Simulation summary

We ran DFT (PBEsol) on InB$_5$P$_6$ [R3] and found that its static dielectric constant is 11.3.

When Sr2In2O5 [C2/m] is calculated with PET-OMat-S (machine-learned potential), the shear modulus (Hill average) is 45.69 GPa, the Young's modulus (Hill average) is 120.2 GPa, the Poisson's ratio (Hill average) is 0.315, the longitudinal speed of sound in a polycrystal is 5.391 km/s, the transverse speed of sound in a polycrystal is 2.801 km/s and the elastic Debye temperature is 375.5 K.

When MgYPd$_4$ [F$\bar{4}$3m] is calculated with r2SCAN meta-GGA (remark: without LO-TO splitting), the highest zone-center phonon frequency is 289 cm-1.

We ran HSEsol on Y$_3$MoRu$_4$ [P4/mmm] and found that its volume is 17.6 Å³/atom.

When zinc silicon nitride [I$\bar{4}$2d] ((001) biaxial strain, ε = +2.4%) is calculated with HSE06 hybrid DFT, the computed smallest direct gap is 4.640 eV.

When BaSrBiBr [R$\bar{3}$m] is calculated with rev-vdW-DF2, the elastic constant C44 is 15.14 GPa, the highest zone-centre vibration of the computed cell is 121.0 cm⁻¹, the Poisson's ratio (Hill average) is 0.318, the longitudinal speed of sound in a polycrystal is 2.807 km/s, the transverse speed of sound in a polycrystal is 1.451 km/s and the elastic Debye temperature is 137.8 K.

We ran HISS+SOC on Cu$_3$TaS$_2$Te$_2$ [Cmm2] (uniaxial strain ∥ [010]: +3%) and found that its computed band gap is 2.02 eV.

We ran DFT-LDA on CdZn3Se2Te2 [Cm] and found that its computed smallest direct gap is 0.633 eV.

We ran HSE06 hybrid DFT on BeCdO$_2$ [P$\bar{4}$m2] and found that its computed band gap is 2.47 eV.

When dicobalt nitride [Pnnm] (under +3.6% shear between [010] and [100]) is calculated with PET-OMat-S (machine-learned potential), the energy relative to the unstrained cell is 5.957 meV/atom and the shear stress is 5.696 GPa.

When MnPbO$_3$ [R$\bar{3}$] is calculated with r2SCAN meta-GGA, the net magnetic moment is 0.00 μB/atom.

We ran revPBE0 on RbTe [Pbam] (using the CsTe cell parameters) and found that its computed smallest direct gap is 2.414 eV.

We ran DFT (PBEsol) on B$_4$PAsSb$_2$ [Pmm2] (P = 12 GPa) and found that its lowest optical phonon at the zone centre (negative if imaginary) is 105.6 cm⁻¹, its mean lattice thermal conductivity at 300 K is 177.2 W/(m K) and its mean lattice thermal conductivity at 300 K with a single isotope of each element is 203.9 W/(m K).

When Cd4SSe3 [Pmn21] is calculated with r2SCAN meta-GGA (remark: without LO-TO splitting), the highest zone-center phonon frequency is 265 cm-1.

When Sr$_2$LaAgF$_8$ [I4/mmm] (using the Ca$_2$LaAgF$_8$ cell parameters) is calculated with DFT (PBEsol) (remark: without LO-TO splitting), the highest zone-center phonon frequency is 438 cm-1.

When Nb$_2$W$_2$CN [I$\bar{4}$m2] is calculated with SevenNet-l3i5 (machine-learned potential), the volume is 13.1 Å³/atom.